tetragonal MgYAu2 in P4/mmm by PET-OMat-S (machine-learned potential) => elastic tensor component C44 28.46 GPa, isotropic Poisson ratio (VRH) 0.353, polycrystalline longitudinal sound velocity 3.201 km/s, polycrystalline transverse sound velocity 1.526 km/s, θD from the mean sound velocity 185.4 K
tetragonal Cs2PdH2 in I4/mmm by MACE-MPA-0 (machine-learned potential) => elastic tensor component C44 0.34 GPa, isotropic Poisson ratio (VRH) 0.387
Fe4Pt3Ni7 in P4/mmm by SevenNet-0 (machine-learned potential) => elastic tensor component C44 80.24 GPa, isotropic Poisson ratio (VRH) 0.371
Fe13Ir3 in P4/mmm by PET-OMat-S (machine-learned potential) => elastic tensor component C44 114.2 GPa, isotropic Poisson ratio (VRH) 0.273, polycrystalline longitudinal sound velocity 5.071 km/s, polycrystalline transverse sound velocity 2.833 km/s, θD from the mean sound velocity 404.7 K